Computed values

Crystal & Symmetry & Case & Method & Remark & Result \\
\hline
4H-SiC & P6$_{3}$mc & Bi-on-C substitution, 4H phase, 1×10²⁰ cm⁻³ defects on C h sites, charge state +1, without free-carrier scattering, orientationally averaged & PBEsol (partly with r2SCAN force constants) + T-matrix and Boltzmann transport & the same calculation in r2SCAN missed its lab check on dopants that give free carriers; the defect's scattering is probably a little low; from a small supercell, whose images affect the defect strongly & lattice thermal conductivity κ$_{L}$ at 300 K including only the force-constant perturbation of the defect 261 W/mK \\
Si2ON2 & Cmc21 & Mo on Si's site & DD-RSH-CAM & a further charge may be stable & highest stable charge state 2 e \\
He + Ba system (two neutral atoms in free space) & - & lowest-energy electronic solution found, head-on encounter, energy as E$_{CM}$ & scalar-relativistic PBE0 & not checked against measurements & internuclear separation at closest approach for E = 1000 eV 0.2951 Å; internuclear separation at closest approach for E = 3000 eV 0.1714 Å \\
Si$_{2}$H$_{6}$ adsorbed on Mo(110) with an I precoverage of 6.2 nm⁻² & - & simulation cell of 1.12 nm² in the surface plane & rev-vdW-DF2 & it may split as it lands & Bader net charge Q$_{ads}$ -0.03 e; adsorption-induced work function change 0.01 eV; largest harmonic frequency of the adsorbed species 2166 cm^-1 \\